DFT results

Formula, Case, Method, Remark, "ΔEf, charge state +1 [eV]"
interstitial H atom in the vicinity of the a-HfO2/a-SiO2 interface, "1.8 Å from interface 1 in a-HfO2, bonded to 1 O for q = +1 and to 2 Hf for q = -1, EF at the VBM of a-HfO2, relative to H2 molecules", HSE06, one site in one model; its depth differs with its charge; not checked against measurements, -3.19